Calculations on CdF2·2H2O (space group C2/m) with r2SCAN+rVV10 yield an electron band mass of 0.49 m_0.

Calculations on Rb3KZn2Pb2 (space group Pm) with r2SCAN meta-GGA yield an electron band mass of 0.45 m_0.

Calculations on C₂₈H₂₈N₄O₂S₂ (space group P1̄) with r2SCAN+rVV10 yield an electron band mass of 31.00 m_0.

With r2SCAN+rVV10, we obtain for C15H10ClFO3S (space group P-1) an electron band mass of 7.30 m_0.

With r2SCAN+rVV10, we obtain for C4H7ONICl (space group P-1) an electron band mass of 8.70 m_0.

With r2SCAN meta-GGA, we obtain for LaV₃O₉ (space group C222₁) an electron band mass of 5.30 m_0.

Calculations on LuFeTeO₆ (space group P3̄1c) with r2SCAN+U yield an electron band mass of 22.00 m_0.

Calculations on CsAgBe2F6 (space group C2/c) with r2SCAN meta-GGA yield an electron band mass of 0.82 m_0.

Experimentally, PbS (Fm-3m) has an electron mass of 0.16 m_e (halite, density-of-states). With HSE06 with spin–orbit coupling, we obtain for galena (PbS) (space group Fm-3m) an electron band mass of 0.11 m_0.

With r2SCAN+rVV10, we obtain for C₁₄H₁₄N₂NiO₅S₂ (space group P1̄) an electron band mass of 21.00 m_0.

Calculations on C₃₀H₂₆N₄S₄ (space group P1̄) with r2SCAN+rVV10 yield an electron band mass of 4.90 m_0.

Calculations on C12H12Cl3FN4O3S (space group P1) with r2SCAN+rVV10 yield an electron band mass of 8.40 m_0.

With r2SCAN+rVV10, we obtain for RhTeCl (space group C2/m) an electron band mass of 0.54 m_0.

With r2SCAN+rVV10, we obtain for Li₂BaSiSe₄ (space group I4̄2m) an electron band mass of 0.41 m_0.

With r2SCAN+U, we obtain for Rb3U3Ge2O13 (space group P-62c) an electron band mass of 7.70 m_0.

With r2SCAN meta-GGA, we obtain for SrBePaN3 (space group P21/m) an electron band mass of 2.40 m_0.

Calculations on Fr4AtBr3 (space group Cmmm) with r2SCAN+rVV10 yield an electron band mass of 0.32 m_0.

Calculations on FeSc₇Br₁₂ (space group R3̄) with r2SCAN+rVV10 yield an electron band mass of 9.40 m_0.

With r2SCAN+rVV10, we obtain for Rb₄YNp₃S₈ (space group R3̄m) an electron band mass of 0.48 m_0.

With r2SCAN+rVV10, we obtain for Fr₂VSe₂S (space group C2/m) an electron band mass of 5.90 m_0.

With r2SCAN meta-GGA, we obtain for PaNS (space group P4/nmm) an electron band mass of 0.90 m_0.

Calculations on C₇H₃KN₂O₆ (space group C2/c) with r2SCAN+rVV10 yield an electron band mass of 4.30 m_0.

With r2SCAN meta-GGA, we obtain for InGeF₅ (space group Immm) an electron band mass of 0.83 m_0.

Calculations on Na2PbMnBr6 (space group R3) with r2SCAN+U+rVV10 yield an electron band mass of 2.20 m_0.